Calculated properties

compound; space group; theory; result
Pt2LaCa2; #11; r2SCAN meta-GGA; atomic volume 27.9 A^3/atom
AgMgAcP2; #156; r2SCAN meta-GGA; "modulus of rigidity 42.5 GPa; Young's modulus 106 GPa; negative ratio of transverse to axial strain 0.25; density ρ 5.96 g/cm³; bulk modulus of elasticity 71.8 GPa; elastic anisotropy index Aᵁ 0.12"
LuNaCs2I6; #225; r²SCAN+rVV10; "number of electrons in occupied 5p states per Cs atom 6.0; occupied Cs 5p band center relative to the valence band maximum -7.50 eV; number of electrons in occupied 5d states per Lu atom 1.9; number of electrons in occupied 4f states per Lu atom 14; occupied Lu 4f band center relative to the valence band maximum -4.28 eV; number of electrons in occupied 5p states per I atom 5.5"
Tl3Np2ZrS6; C2/m; r²SCAN+rVV10; atomic volume 25.5 A^3/atom
CeKRbBr6; #163; r²SCAN+rVV10; "EFG tensor eigenvalue Vzz for Rb 1.74 ×10²¹ V/m²; Rb quadrupolar asymmetry parameter ηQ 0.00; Rb quadrupolar coupling constant CQ (absolute value) 5.61 MHz; highest nuclear quadrupole resonance frequency of rubidium 2.80 MHz; EFG tensor eigenvalue Vzz for K 0.67 ×10²¹ V/m²; K quadrupolar asymmetry parameter ηQ 0.00"
Mn7AgO12; #204; r²SCAN+U; B0 204 GPa
ThCoSi3; I4mm; r2SCAN meta-GGA; "modulus of rigidity 78.7 GPa; Young's modulus 199 GPa; negative ratio of transverse to axial strain 0.26; density ρ 7.63 g/cm³; bulk modulus of elasticity 139 GPa; elastic anisotropy index Aᵁ 0.05"
GaIn2La; #123; r2SCAN meta-GGA; "average La Bader charge 1.23 e; average In Bader charge -0.34 e; average Ga Bader charge -0.56 e"